Simulation summary

formula  symmetry  theory  calculated band gap Eg [eV]
ordered GaSe0.5S0.5  P3m1, No. 156  DD-PBE0  2.4